CuBa2S3 (No. 71) was studied in SevenNet-l3i5 (machine-learned potential), where its enthalpy of formation equals -1.4 eV/atom.